DFT results

r²SCAN+rVV10 predicts that B7O2N5F2 (P2_1) has an energy above competing phases of 27 meV/atom.
DFT-r2SCAN predicts that a neutral B vacancy in Nd6Y6B5I49 (C2) (remark: 4f moments left out) has a change of the net moment by a vacancy of 1 μB.
RPBE predicts that Lu6Y6Ni2CuGa3Ge6 (001) (P2_1/m) has an adsorption energy of H by RPBE of -0.56 eV, an adsorption energy of NH by RPBE of -0.69 eV and an adsorption energy of H less that of NH by RPBE of 0.13 eV.
DFT-r2SCAN gives Pd3Se8 (103) (P2_1) an adsorption energy of H by r2SCAN of -0.12 eV, an adsorption energy of OOH by r2SCAN of 3.62 eV and an adsorption energy of H less that of OOH by r2SCAN of -3.74 eV.
DFT-r2SCAN gives ScInAl2O6 (R3) a density of 5.16 g/cm³, an energy above competing phases of 61 meV/atom and a cohesive energy of 6.09 eV/atom.
DFT-r2SCAN predicts that MgTiPt6 (Fm-3m) has a shear modulus of 105 GPa and a Young's modulus of 275 GPa.
DFT-r2SCAN predicts that YCo3Ga2 (Cmmm) has a density of 7.49 g/cm³, an energy above competing phases of 94 meV/atom, a cohesive energy of 4.29 eV/atom and a states at Fermi level of 0.33 per eV per atom.
DFT-r2SCAN gives BaCaLa6Sc4Mg4Ge8H6 (P4mm) a formation energy of -0.77 eV/atom.
r²SCAN+rVV10 predicts that Ga3Al2O6(AsO4) (R-3) has a density of 5.20 g/cm³, an energy above competing phases of 85 meV/atom and a cohesive energy of 5.30 eV/atom.
r²SCAN, from the Fermi surface gives Ru2Si (P-62m) a mean plasma frequency of 2.36 eV.
r²SCAN+rVV10 predicts that ZnVOF5 (I4mm) has a volume of 13.9 Å³/atom.
DFT-HSE06 predicts that CsScO2 (C2/c) has a computed least direct gap of 4.77 eV.
DFT-PBEsol gives Li2PtAl2 (0001) (R-3m) a work function of 2.68 eV.
r²SCAN+rVV10 gives SrIr3GaAl2 (P4/nmm) a computed band gap of 0.00 eV.
r²SCAN+rVV10 predicts that LiSmSi (P4/nmm) (remark: 4f moments left out) has a net magnetic moment of 0.00 μB/atom.
DFT-HSE06 predicts that Ni4GeO6 (Pmma) has a computed band gap of 2.52 eV.
DFT-r2SCAN predicts that Y2Bi12InIrO24 (R-3) has a net magnetic moment of 0.00 μB/atom.
r²SCAN+D4 gives CuAl2O3(OH) (P21/c) a shear modulus of 79 GPa and a Young's modulus of 204 GPa.
r²SCAN+rVV10 gives the (0001) surface of Lu3Zr2Bi3 (P63/mcm) a work function of 3.22 eV.
r²SCAN (on a learned potential's structures, which DFT didn't relax again where its forces were small, with any size correction from that potential's own relaxations) gives Ba4Sc3TcO12 (Im-3m) (ion: H, by: interstitial, directions: 3) a migration barrier for interstitial H in all three directions of 0.18 eV.
r²SCAN+U gives Ca16LaCu31O64 (P-1) a formation energy of -1.52 eV/atom.
DFT-HSE06 gives AlNbO4 (I41md) a computed band gap of 3.67 eV.
DFT-r2SCAN gives alpha-molybdenum digermanide a formation energy of -0.14 eV/atom.
DFT-r2SCAN gives Hf26N35 (C2/m) a volume of 13.0 Å³/atom.